Computed values

Formula & Symmetry & Case & Theory & Remark & Result \\
\hline
Sr2NbO4 & I4/mmm & on the lattice of Ba2NbO4 & MACE-MPA-0 (machine-learned potential) & without LO-TO splitting & highest-frequency Γ mode without LO–TO splitting 455 cm⁻¹ \\
4H-metallic silver & - & - & LDA & without LO-TO splitting & highest-frequency Γ mode without LO–TO splitting 212 cm⁻¹ \\
monoclinic Sr3Ca3Pt3AgAu2 & C2 & - & LDA & doubtful: it includes the strain energy of another functional's geometry & ΔH_mix relative to SrCaPtAu (Amm2) and SrCaPtAg (Amm2) -1.133 meV atom⁻¹ \\
LiAgAlGaS4 & I-4 & - & PBEsol & - & Hill-averaged shear modulus GH 22.36 GPa; polycrystalline Young's modulus (Hill) 59.70 GPa; max. Γ phonon freq. (computed cell) 445.4 cm⁻¹; ΔH_mix relative to LiAgAl2S4 (I-42m) and LiAgGa2S4 (I-42m) 1.025 meV atom⁻¹; VRH Poisson's ratio 0.335; longitudinal acoustic velocity (polycrystalline average) 5.058 km s⁻¹ \\
hexagonal AgCuGa2O4 & P-6m2 & at p = 1.5 GPa & MACE-MPA-0 (machine-learned potential) & without LO-TO splitting & highest-frequency Γ mode without LO–TO splitting 669 cm⁻¹ \\
monoclinic ordered Zr0.5Ti0.5Te2 & P2/m & +2.4% equibiaxial strain in (100), other strain components zero & LDA & without LO-TO splitting & highest-frequency Γ mode without LO–TO splitting 241 cm⁻¹ \\
MgZn4O5 & I-4 & - & SevenNet-l3i5 (machine-learned potential) & without LO-TO splitting & highest-frequency Γ mode without LO–TO splitting 523 cm⁻¹ \\
orthorhombic Ti3MoIr2 & Cmmm & - & HISS & - & Debye temperature ΘD from the average sound velocity 471.1 K \\